Within r²SCAN+rVV10, a gain peak (mostly the O-H stretch of OH bonded to Hf; the higher in wavenumber of 2 such) in the infrared difference spectrum (after less before, reacting groups only, field normal to the surface, 20 cm-1 line width) of the step O-HfCl2(OH)* + H2O → O-HfCl(OH)2* + HCl (earlier: HfCl4 binds at O-H and loses Cl as HCl, then H2O replaces the grafted group's Cl with OH, releasing HCl) on alpha-cristobalite SiO2 (101) surface carrying 4.9 × 10¹⁴ single silanols/cm² (1.6 nm² cell) (remark: such values missed their lab check in r2SCAN+rVV10; the product may have lower forms) is found to have a harmonic frequency ω of 3939 1/cm. A gain peak (mostly the bend of CH bonded to two C and Ru) in the infrared difference spectrum (after less before, reacting groups only, field normal to the surface, 20 cm-1 line width) of the step Si-H* + Ru(EtCp)(dmpd) → Si-Ru(EtCp)* + Hdmpd (dmpd = 2,4-dimethylpentadienyl) on H-terminated Si(100)-(2×1) (one H per dimer atom) (1.2 nm² cell) was studied in r²SCAN+rVV10 (remark: the product may have lower forms), where its harmonic frequency ω equals 1328 1/cm. Within PBEsol, the band of the O-H stretch of OH bonded to Al and In (one mode per cell) at the reacting site before the step O-H* + O-AlMe2* → (O)2AlMe* + CH4 (earlier: AlMe3 monomer binds at O-H and loses Me as CH4) on amorphous InGaZnO4 with 6.9 OH per nm² (1.2 nm² cell) (remark: such values missed their lab check in r2SCAN+rVV10; one small patch, and a learned potential made the glass) is found to have a harmonic frequency ω of 3736 1/cm. The band of the symmetric C-O stretch of O bonded to C and Hf (mixed with the C-C stretch of C bonded to C and two O; one mode per cell) at the reacting site after the step OH* + CF3COOH → O2CCF3* + H2O on hydroxylated monoclinic HfO2(-111) slab carrying 2.3 bridging and 2.3 terminal OH groups per square nanometer (1.3 nm² cell) was studied in PBEsol (remark: such values missed their lab check in r2SCAN+rVV10; the product may have lower forms), where its harmonic frequency ω equals 1429 1/cm. The band of the skeletal bend at Hf bonded to three N and S (mixed with the skeletal bend at N bonded to two C and Hf; torsion of CH3 bonded to N; one mode per cell) at the reacting site after the step S-H* + Hf(NMe2)4 → S-Hf(NMe2)3* + HNMe2 on dimerized Ge(100)-(2×1) slab with one Ge–SH and one Ge–H bond per dimer (all Ge–SH on the same side of the row) (1.3 nm² cell) was studied in PBEsol (remark: the product may have lower forms), where its harmonic frequency ω equals 314 1/cm. Within rev-vdW-DF2, the band of the O-H stretch of weakly hydrogen-bonded OH bonded to two Al (the lower in wavenumber of 2 such; one mode per cell) at the reacting site before the step O-SiMe3* + ZnEt2 → O-ZnEt* + SiMe3Et (earlier: SiMe3(NMe2) binds at O-H and loses NMe2 as HNMe2) on hydroxyl-terminated α-Al2O3(0001) (15.3 μ-OH/nm²) (1.4 nm² cell) (remark: such values missed their lab check in r2SCAN+rVV10) is found to have a harmonic frequency ω of 3720 1/cm. Silicon-site magnesium paired with silicon-site vanadium in 4H-silicon carbide (4H polytype, charge -1, Cs symmetry, local vibrational mode: the highest of 5, mostly of atoms other than the defect's Mg) was studied in PBEsol at r²SCAN's lattice (remark: the structure may be metastable in r2SCAN; may lie within the host's longitudinal optical band), where its harmonic frequency ω equals 952 1/cm. The band of the antisymmetric deformation of CH3 bonded to Si (mixed with the antisymmetric deformation of CH3 bonded to Ru and Si; 2 modes per cell) at the reacting site after the step SiHMe3 → SiMe3* + H* on adsorbate-free Ru(0001) (1.0 nm² cell) was studied in r²SCAN+rVV10 (remark: such values missed their lab check in r2SCAN+rVV10; the product may have lower forms), where its intensity-weighted centroid of the harmonic frequencies equals 1440 1/cm and its harmonic wavenumber ν̃ of the deuterated analogue (D instead of H) equals 1041 1/cm.